Task: estimate the r2SCAN result for YTaO4 [No. 36] (in the BiTaO4 lattice).
Answer: ⟨d_NN⟩ 2.020 Å and avg. NN distance at the Y site (6 neighbors) 2.399 Å

Task: estimate the HSE06 result for Ga4BPAs4 [Imm2] (+2% biaxial strain in the (100) plane, other dimensions held).
Answer: ⟨d_NN⟩ 2.369 Å, smallest first-neighbour distance of gallium 2.405 Å and maximum first-shell Ga–neighbour separation r_max 2.455 Å

Q: What does HSE06 give for ordered Mg0.5Zn0.5PbTe2 [No. 25] (in the MgCd2ZnTe4 lattice)?
A: The ⟨d_NN⟩ is 2.725 Å and the avg. NN distance at the Pb site (4 neighbors) is 3.016 Å.

Q: What does PBEsol give for Pt2CoAl3 [No. 123] (in the Rh2CoAl3 lattice)?
A: The ⟨d_NN⟩ is 2.511 Å and the avg. NN distance at the Pt site (14 neighbors) is 2.735 Å.

Task: estimate the HSE06 result for WSe3O12 [No. 5] (under uniaxial strain of +2% in the [001] direction, other dimensions fixed).
Answer: ⟨d_NN⟩ 1.791 Å, smallest first-neighbour distance of oxygen 1.728 Å and maximum first-shell O–neighbour separation r_max 1.921 Å

Task: estimate the PBEsol result for UCo2Ge2 [No. 139] (+2.4% equibiaxial strain in (001), other strain components zero).
Answer: ⟨d_NN⟩ 2.493 Å, smallest first-neighbour distance of germanium 2.334 Å and maximum first-shell Ge–neighbour separation r_max 2.507 Å

Q: What does PBEsol give for CrCo8 [No. 139] (under uniaxial strain of +2.4% in the [100] direction, other dimensions fixed) (remark: doubtful)?
A: The ⟨d_NN⟩ is 2.451 Å, the smallest first-neighbour distance of cobalt is 2.448 Å and the maximum first-shell Co–neighbour separation r_max is 2.513 Å.

Task: estimate the r2SCAN result for WPdNi2Ge2 [P4mm] (+1.12% shear strain between [110] and [001]).
Answer: ⟨d_NN⟩ 2.419 Å, smallest first-neighbour distance of nickel 2.368 Å and maximum first-shell Ni–neighbour separation r_max 2.875 Å

Task: estimate the PBEsol result for HfZr4Hg [No. 123] (in the HfZr4Zn lattice).
Answer: ⟨d_NN⟩ 3.037 Å and avg. NN distance at the Hg site (12 neighbors) 3.061 Å

Task: estimate the PBEsol result for Mg6MnAs2 [No. 189] (under uniaxial strain of +1.5% in the [0001] direction, other dimensions fixed).
Answer: ⟨d_NN⟩ 2.771 Å, smallest first-neighbour distance of arsenic 2.710 Å and maximum first-shell As–neighbour separation r_max 2.974 Å

Q: What does PBEsol give for Ti2FePd9 [No. 123] (+1.5% shear deformation between [001] and [100])?
A: The ⟨d_NN⟩ is 2.695 Å, the smallest first-neighbour distance of palladium is 2.676 Å and the maximum first-shell Pd–neighbour separation r_max is 2.781 Å.

Q: What does r2SCAN give for RbF5 [No. 141] (in the KF5 lattice)?
A: The ⟨d_NN⟩ is 1.881 Å and the avg. NN distance at the Rb site (12 neighbors) is 2.898 Å.

Task: estimate the PBEsol result for CrCu5 [No. 65] (in the CrPt5 lattice).
Answer: ⟨d_NN⟩ 2.702 Å and avg. NN distance at the Cu site (12 neighbors) 2.738 Å

Task: estimate the PBEsol result for Ba2RuCoO6 [No. 12] (in the Sr2RuCoO6 lattice).
Answer: ⟨d_NN⟩ 2.063 Å and avg. NN distance at the Ba site (12 neighbors) 2.709 Å

Task: estimate the r2SCAN result for MoIrAu [No. 11] (in the MoIrNi lattice).
Answer: ⟨d_NN⟩ 2.624 Å and avg. NN distance at the Au site (12 neighbors) 2.671 Å

Task: estimate the r2SCAN+D3(BJ) result for RbOsOBr4 [No. 12] (in the KOsOBr4 lattice).
Answer: ⟨d_NN⟩ 2.436 Å and avg. NN distance at the Rb site (8 neighbors) 3.348 Å

Q: What does r2SCAN+D3(BJ) give for ordered WReS2.5Te1.5 [No. 156] (+2% equibiaxial strain in (0001), other strain components zero)?
A: The ⟨d_NN⟩ is 2.518 Å, the smallest first-neighbour distance of tellurium is 2.700 Å and the maximum first-shell Te–neighbour separation r_max is 2.768 Å.

Task: estimate the HSE06 result for Li2PtH6 [No. 225] (under uniaxial strain of +2% in the [110] direction, other dimensions fixed).
Answer: ⟨d_NN⟩ 1.791 Å, smallest first-neighbour distance of hydrogen 1.630 Å and maximum first-shell H–neighbour separation r_max 1.630 Å

Q: What does HSE06 give for Cs2K3AuO2Te [No. 115] (in the K3Rb2AuO2Te lattice)?
A: The ⟨d_NN⟩ is 2.603 Å and the avg. NN distance at the Cs site (2 neighbors) is 2.784 Å.

Q: What does PBEsol give for Ti3TaC2N2 [No. 166] (+2.25% equibiaxial strain in (10-10), other strain components zero)?
A: The ⟨d_NN⟩ is 2.152 Å, the smallest first-neighbour distance of tantalum is 2.206 Å and the maximum first-shell Ta–neighbour separation r_max is 2.223 Å.

Q: What does HSE06+D3 give for C10H10Br4N2Pt [C2/m] (+1.5% shear strain between [001] and [010])?
A: The ⟨d_NN⟩ is 1.346 Å, the smallest first-neighbour distance of hydrogen is 1.030 Å and the maximum first-shell H–neighbour separation r_max is 1.082 Å.

Task: estimate the r2SCAN+D3(BJ) result for InNbS3 [No. 11] (in the AuNbS3 lattice).
Answer: ⟨d_NN⟩ 2.526 Å and avg. NN distance at the In site (2 neighbors) 2.665 Å

Task: estimate the r2SCAN result for YSc4N5 [No. 166] (under uniaxial strain of +2% in the [1-100] direction, other dimensions fixed).
Answer: ⟨d_NN⟩ 2.293 Å, smallest first-neighbour distance of scandium 2.283 Å and maximum first-shell Sc–neighbour separation r_max 2.313 Å

Task: estimate the r2SCAN result for BaLa2MgS5 [No. 140] (under uniaxial strain of +2% in the [110] direction, other dimensions fixed).
Answer: ⟨d_NN⟩ 2.665 Å, smallest first-neighbour distance of barium 3.462 Å and maximum first-shell Ba–neighbour separation r_max 3.499 Å

Q: What does r2SCAN give for Fe10CoPd [C2/m] (+2% uniaxial strain along [010], other dimensions held)?
A: The ⟨d_NN⟩ is 2.480 Å, the smallest first-neighbour distance of iron is 2.452 Å and the maximum first-shell Fe–neighbour separation r_max is 3.039 Å.

Task: estimate the r2SCAN+rVV10 result for Mo2Sn3S6Se4 [No. 156] (in the V2Sn3S6Se4 lattice).
Answer: ⟨d_NN⟩ 2.552 Å and avg. NN distance at the Mo site (6 neighbors) 2.536 Å

Task: estimate the r2SCAN result for Sc2TiPd [No. 123] (in the Sc2ZrPd lattice).
Answer: ⟨d_NN⟩ 2.955 Å and avg. NN distance at the Ti site (14 neighbors) 3.282 Å

Task: estimate the PBEsol result for ordered Mg0.25Cd0.5Zn0.25S [No. 111] (in the MgCd2ZnSe4 lattice).
Answer: ⟨d_NN⟩ 2.515 Å and avg. NN distance at the S site (4 neighbors) 2.573 Å

Q: What does r2SCAN+D3(BJ) give for ordered PtS0.2Se1.6Te0.2 [No. 156] (+2% equibiaxial strain in (0001), other strain components zero)?
A: The ⟨d_NN⟩ is 2.538 Å, the smallest first-neighbour distance of tellurium is 2.631 Å and the maximum first-shell Te–neighbour separation r_max is 2.631 Å.

Task: estimate the r2SCAN result for Cu2HgGeSe2Te2 [No. 38] (under uniaxial strain of +3.6% in the [100] direction, other dimensions fixed).
Answer: ⟨d_NN⟩ 2.538 Å, smallest first-neighbour distance of copper 2.438 Å and maximum first-shell Cu–neighbour separation r_max 2.624 Å

Q: What does r2SCAN give for Fr2CuCl5 [No. 123] (+1.5% equibiaxial strain in (001), other strain components zero)?
A: The ⟨d_NN⟩ is 2.675 Å, the smallest first-neighbour distance of chlorine is 2.289 Å and the maximum first-shell Cl–neighbour separation r_max is 2.575 Å.

Q: What does PBEsol give for C15 ScIr2 [Fd-3m] (on the lattice of UIr2)?
A: The ⟨d_NN⟩ is 2.778 Å and the avg. NN distance at the Sc site (16 neighbors) is 3.115 Å.